First-principles data

PBEsol+DMFT gives γ-trititanium pentoxide a largest lasting moment of a d shell in the paramagnet of 0.430 μB and a largest instantaneous moment of a d shell of 1.337 μB.
PBEsol+DMFT predicts that CuF6Pt [P-31c, No. 163] has a largest lasting moment of a d shell in the paramagnet of 0.950 μB and a largest instantaneous moment of a d shell of 0.984 μB.
PBEsol+DMFT predicts that FeLiO6Pb2 [R3, No. 146] has a largest lasting moment of a d shell in the paramagnet of 1.325 μB and a largest instantaneous moment of a d shell of 1.901 μB.
PBEsol+DMFT gives Zn substituting for Co (next to 11 Co and 1 Ga) in Co8Ga [I4/mmm] (12.5% Zn) a largest lasting moment of a d shell in the paramagnet of 0.703 μB and a largest instantaneous moment of a d shell of 1.557 μB.
PBEsol+DMFT predicts that Au substituting for Ni in NiO [Fm-3m] (6.25% Au) (remark: not the ground state) has a largest lasting moment of a d shell in the paramagnet of 1.895 μB and a largest instantaneous moment of a d shell of 1.921 μB.
PBEsol+DMFT predicts that Al2CaPd3 [P6/mmm, No. 191] has a largest lasting moment of a d shell in the paramagnet of 0.016 μB, a largest instantaneous moment of a d shell of 0.631 μB and a mass enhancement of the quasiparticles of 1.008.
PBEsol+DMFT predicts that Ag substituting for Rh in Ca2Rh3Pt [R-3m] (1 in 12) has a largest lasting moment of a d shell in the paramagnet of 0.104 μB and a largest instantaneous moment of a d shell of 1.170 μB.
PBEsol+DMFT gives C_Mo^× in C5MoSi2Ta2 [P3m1, No. 156] (40-atom supercell) a largest lasting moment of a d shell in the paramagnet of 0.191 μB and a largest instantaneous moment of a d shell of 1.753 μB.